Task: estimate the TASK result for PtCu3 in Pmm2 (-1% uniaxial strain along [010]).
Answer: D(E) averaged from about 0.2 eV below to about 0.2 eV above E_F 0.294 states/eV per atom and mean magnitude of the group velocity on the Fermi surface 7.166 10⁵ m/s